cyclo[C(CHCH2)CH(O)CHCHCHCH]* → cyclo[C(CHCH)CH(O)CHCHCHCH]* + H* on Ru(10-15)
functional: harmonic transition-state theory on r2SCAN+rVV10//rev-vdW-DF2
remark: the same calculation in rev-vdW-DF2 missed its lab check on barriers
base-10 logarithm of the forward reaction rate constant in s⁻¹ at 200 °C: 5.8
base-10 logarithm of the forward reaction rate constant in s⁻¹ at 300 °C: 7.0
base-10 logarithm of the forward reaction rate constant in s⁻¹ at 400 °C: 7.9
common logarithm of the rate constant of the back reaction in s⁻¹ per site, at 300 °C and unit coverages: 3.4

a single Mo adatom at an A step (with a square microfacet) of Rh(111)
functional: transition-state theory on RPBE with PBEsol's prefactor
remark: the same calculation in r2SCAN+rVV10 missed its lab check on barriers; the adatom is metastable, as it's lower once it enters or rearranges the surface
downhill hop rate across the step edge, per path, 25 °C: 3.2e-06 s⁻¹
downhill hop rate across the step edge, per path, 100 °C: 0.014 s⁻¹
downhill hop rate across the step edge, per path, 250 °C: 190 s⁻¹
downhill hop rate across the step edge, per path, 400 °C: 37000 s⁻¹

O-loss channel forming SbBr⁻ in DEA to gaseous SbOBr
functional: PBE0-D3(BJ)//ωB97X-D3(BJ)
remark: not checked against measurements
thermodynamic energy threshold E_thr at 0 K: 2.67 eV

a-InGaZnO4 at a low density of 4.75 g/cm³, Ga atom (bonded to 4 O; 3.42 Å from the defect) at an O vacancy (charge +2; the missing O was bonded to 1 In, 1 Ga and 1 Zn; nearest metals Ga at 2.1 Å, In at 2.5 Å, Zn at 2.5 Å, In at 3.3 Å and Ga at 3.4 Å)
functional: LAK on r2SCAN geometries
remark: such values missed their lab check; a learned potential made the glass
⁷¹Ga NMR quadrupolar coupling parameter C_Q: -12.0 MHz

pristine CoSi2(111) terminated by a complete Si–Co–Si triple layer, surface Si atom (bonded to 3 Co and 3 Si, and to F of the adsorbate; 0.1 Å below the adsorbate-free surface's top heavy atom; one of 2 alike) beside reacted XeF2 (split into Xe (with no bond to the surface) and 2 × F (on Si)), areal coverage of 0.91 per square nanometer
functional: r2SCAN+rVV10
remark: other products may be lower
smallest bonded Si–Co distance: 2.29 Å
max. Si-Co bond distance: 2.32 Å
shortest Si–Si bond: 2.53 Å
largest bonded Si–Si distance: 2.57 Å
Si–F bond length to the adsorbate: 1.61 Å

amorphous SiO2 with 4.1×10¹⁴ OH/cm², MoO2Cl2 adsorbed on a full inhibitor layer of acetylacetone (enol) (bound by Hacac → C5H7O2* + H*; 0.7 per nm²), surface cell area 1.45 nm²
functional: optB88-vdW//r2SCAN+rVV10
remark: not checked against measurements; one patch of a glass that a learned potential made; the slab has a lower form
molecular adsorption energy (negative if bound): -1.05 eV

amorphous In-Zn-O with In:Zn = 1:1, O atom (bonded to 3 In and 1 Zn at 2.14 to 2.41 Å), sample 3, generated by quenching, no defect introduced
functional: r2SCAN with semicore states
remark: such values missed their lab check; a learned potential made the glass
nuclear quadrupole coupling constant C_Q of ¹⁷O: 3.85 MHz

amorphous Al2O3 with 7.2 OH per nm², H2 adsorbed on a full inhibitor layer of trichloro(propyl)silane (bound by Si(nPr)Cl3 + H* → SiC3H7Cl2* + HCl; 2.7 per nm²), 1.11 nm² cell, gas at 10 Pa
functional: transition-state theory on HSE06-D3(BJ)//r2SCAN+rVV10
remark: r2SCAN+rVV10 missed its lab check on layers' densities and losses; one patch of a glass that a learned potential made; the slab has a lower form
log10 of the fractional coverage of physisorbed or chemisorbed intact molecules in equilibrium with the gas at 250 °C, not counting reactions: -7.1

amorphous Ga-Zn-O with Ga:Zn = 1:5, Ga atom (bonded to 4 O; 2.66 Å from the defect) at an O vacancy (charge +2; the missing O was bonded to 1 Ga and 3 Zn; nearest metals Zn at 2.3 Å, Zn at 2.4 Å, Ga at 2.7 Å, Zn at 2.7 Å and Zn at 3.2 Å)
functional: r2SCAN
remark: such values missed their lab check; a learned potential made the glass
⁷¹Ga NMR quadrupolar coupling parameter C_Q: 22.3 MHz
asymmetry parameter of the nuclear quadrupole interaction: 0.80

gaseous Al(allyl)Me2, name: (allyl)dimethylaluminium
functional: r2SCAN-D4//ωB97X-D3(BJ)
remark: not checked against measurements; the ion is at best metastable
EA_adiab: 0.09 eV
VDE (anion): 0.92 eV

the gas-phase dissociative ionization e⁻ + MoCl3(NH2) → MoCl2(NH2) + Cl⁺ + 2 e⁻
functional: r2SCAN-D4//ωB97X-D3(BJ)
remark: not checked against measurements
thermodynamic energy threshold E_thr at 0 K: 16.61 eV

a shorted capacitor of wurtzite Al0.67Sc0.33N (0001) between Pt(111) electrodes, 8 cation planes thick, ordered alloy with zigzag chains of the rarer cation, fcc Pt strained to fit the film, abrupt single-domain model, with 2/3 N added for each outermost cation at its top interface, polarized toward the top interface
functional: LDA on r2SCAN+rVV10 geometries
remark: not checked against measurements; includes any change in the interface's reconstruction
uncorrected N incorporation energy at the stoichiometric interface, referenced to N2 at 0 K: 0.15 eV per N added